NbRh8(001) [No. 139], 3.8 Å thin film by MACE-MPA-0 (machine-learned potential) → γ_surf 2.24 J m⁻²
CsRbTlSb [Imm2], (010) surface, 12.4 Å film by DFT (r2SCAN) → γ_surf 0.20 J m⁻²
Sr2P(001) [No. 227], 6.2 Å thin film by DFT-PBEsol → γ_surf 0.44 J m⁻²
Ag4Al3(100) [No. 71], 4.6 Å thin film by HSE03 (remark: doubtful: it includes the strain energy of another functional's geometry) → γ_surf 1.02 J m⁻²
Ga4NP2Sb [P3m1], (11-20) surface, 7.6 Å film by DFT (r2SCAN) → γ_surf 0.19 J m⁻²
MgRu2Sn2(100) [No. 127], 11.2 Å thin film by r2SCAN+SOC (remark: doubtful: it includes the strain energy of another functional's geometry) → γ_surf 1.81 J m⁻²
Ta11Nb [Cmmm], (010) surface, 20.9 Å film by HSEsol (remark: doubtful: it includes the strain energy of another functional's geometry) → γ_surf 2.77 J m⁻²
tungsten dioxide(110) [No. 225], 3.5 Å thin film by hybrid DFT (HSE06) (remark: doubtful: it includes the strain energy of another functional's geometry) → γ_surf 0.66 J m⁻²